DFT results

Pb4Sb2O (space group I4/mmm) by HSE06 → E_f -0.19 eV atom⁻¹
TaFeNiGa (space group I-4m2) by HSE06 → net magnetic moment μ 0.50 μ_B/atom
hawleyite (cadmium sulphide), uniaxial strain ∥ [111]: +2.4% by PBEsol → total energy per atom referenced to zero strain 3.103 meV atom⁻¹, σ_uniaxial (tensile > 0) 1.713 GPa
iron diphosphide (space group I4/mcm) by r2SCAN → calculated E_gap 0.00 eV; vs lab value: FeP2 (C18, Pnnm): band gap 0.4 eV